Computed values

AlB2-type TaB2 by r2SCAN+rVV10 → θ_D from the mean sound velocity 646.1 K [measured: Debye temperature 545 K]